First-principles data

Formula & Symmetry & Case & Method & Remark & Energy relative to the most stable adatom site on the terrace [eV] \\
\hline
Pd (palladium) & Fm-3m, no. 225 & indium as a solute on the (111) face, fcc-site adsorption of In on the 13.4 Å wide terraces of unreconstructed (557), A steps ({100} microfacets), 1 adatom per 8.2 Å of step & DFT (PBEsol) & not checked against measurements; on a coarse k-mesh & 0.03 \\